We ran r2SCAN+rVV10 on the etch step (*O)SiF3 + HF(g) + MeOH(g) → *OH + CH3OH(g) + SiF4(g) (HF breaking the last Si-O back bond, with MeOH as the proton's relay; once the site has reacted with 1 HF) on SiO$_2$(0001) (α-quartz, 9.7 geminal SiOH/nm²) (1.44 nm² cell) and found that its final-state length of the newly formed O–H bond is 0.98 Å.